Calculated properties

- AsLu₄Se₂Si in P2/m, monoclinic, pair: As Se: PET-MAD, in a cluster expansion on structures that the potential relaxed and DFT didn't ordering energy ΔE_ord (CE trained on ML potential energies) 12 meV/atom
- Al₅Mn₃ in I4/mmm, tetragonal: PET-OMATPES, in a cluster expansion on structures that the potential relaxed and DFT didn't ordering energy ΔE_ord (CE trained on ML potential energies) 109 meV/atom
- O₄SnZr in Cmmm, orthorhombic, pair: Sn Zr: PET-MAD, in a cluster expansion on structures that the potential relaxed and DFT didn't ordering energy ΔE_ord (CE trained on ML potential energies) 4 meV/atom